First-principles data

Calculations on SrRh2SiAs [I4mm] with DFT (PBEsol) yield a lowest q = 0 optical phonon frequency ν_opt (minus sign if imaginary) of 130.8 cm⁻¹, a basal-plane ρe-ph at room temperature of 39.95 micro-ohm cm, a c-axis electron-phonon resistivity at room temperature of 27.71 micro-ohm cm, a λep of 0.365 and a mean free path of electrons at room temperature of 5.517 nm.

Calculations on ordered Sn0.9Si0.1 [#160] with PET-OMat-S (machine-learned potential) yield a lowest q = 0 optical phonon frequency ν_opt (minus sign if imaginary) of 24.01 cm⁻¹.

With DFT (PBEsol), we obtain for Al7As5Sb2 [R3m] a lowest q = 0 optical phonon frequency ν_opt (minus sign if imaginary) of 34.21 cm⁻¹.

Calculations on MgGeF4 [#38] with DFT (PBEsol) yield a lowest q = 0 optical phonon frequency ν_opt (minus sign if imaginary) of -73.37 cm⁻¹, a mean electronic dielectric constant ε∞ of 3.087 and a long-wavelength index of refraction (isotropic average) of 1.757.

With DFT (PBEsol), we obtain for LaYCuZn [F-43m] a lowest q = 0 optical phonon frequency ν_opt (minus sign if imaginary) of 75.63 cm⁻¹.

With DFT (PBEsol), we obtain for Ba3P2Se8 [#166] a lowest q = 0 optical phonon frequency ν_opt (minus sign if imaginary) of -64.38 cm⁻¹.

Calculations on Zn6SeTe5 [#156] with Stillinger-Weber (force field) yield a lowest q = 0 optical phonon frequency ν_opt (minus sign if imaginary) of 29.99 cm⁻¹.

With HISS, we obtain for PbAg2SiS3Se [P1] a lowest q = 0 optical phonon frequency ν_opt (minus sign if imaginary) of 22.83 cm⁻¹.

Calculations on GeO [Imm2] (at 1 GPa) with DFT-LDA yield a lowest q = 0 optical phonon frequency ν_opt (minus sign if imaginary) of 128.9 cm⁻¹.

Calculations on ScNa2O6Br [#148] with rVV10 yield a lowest q = 0 optical phonon frequency ν_opt (minus sign if imaginary) of 95.03 cm⁻¹.

With PET-OMat-S (machine-learned potential), we obtain for AgNaH3 [#139] a lowest q = 0 optical phonon frequency ν_opt (minus sign if imaginary) of 132.9 cm⁻¹.

Calculations on Al2PtTi [#123] with PET-OMat-S (machine-learned potential) yield a lowest q = 0 optical phonon frequency ν_opt (minus sign if imaginary) of 117.6 cm⁻¹.

With DFT (PBEsol), we obtain for BiGa2SbO8 [#65] (remark: doubtful: differences from other cells or methods may come from unequal k-meshes, smearings or other settings) a lowest q = 0 optical phonon frequency ν_opt (minus sign if imaginary) of 94.26 cm⁻¹.

With HISS, we obtain for Ti2Sn [I4/mmm] a lowest q = 0 optical phonon frequency ν_opt (minus sign if imaginary) of 187.6 cm⁻¹.

Calculations on Ni2CuPt3Nb6 [#12] (under an applied pressure of 5 GPa) with DFT (PBEsol) yield a lowest q = 0 optical phonon frequency ν_opt (minus sign if imaginary) of 89.74 cm⁻¹.

Calculations on ordered Sn0.5Ge0.5S2 [#82] (under biaxial strain of +1.5% in the (100) plane) with DFT (PBEsol) yield a lowest q = 0 optical phonon frequency ν_opt (minus sign if imaginary) of 71.04 cm⁻¹.